MgTh (Pm-3m, #221) | DFT-r2SCAN | a* minus b* in the CIE L*a*b* colour space: 1.6
NbTi3C4 (Cmmm, #65) | DFT-r2SCAN | a* minus b* in the CIE L*a*b* colour space: 1.8
Sc3GeS2 (Immm, #71) | r²SCAN+rVV10 | a* minus b* in the CIE L*a*b* colour space: -3.6
ZrHfN (Pmn21, #31) | DFT-r2SCAN | a* minus b* in the CIE L*a*b* colour space: 5.8
BiNi2O4 (Fd-3m) | DFT-r2SCAN | a* minus b* in the CIE L*a*b* colour space: 7.4
Y3Zr2N4 (P-3m1) | DFT-r2SCAN | a* minus b* in the CIE L*a*b* colour space: -37.3
In3Sc7 (Immm, #71), wavelength: 633, thickness: 10 | DFT-PBEsol | a* minus b* in the CIE L*a*b* colour space: -0.2
Co2Fe (P4/mmm, #123) | DFT-r2SCAN | a* minus b* in the CIE L*a*b* colour space: 3.4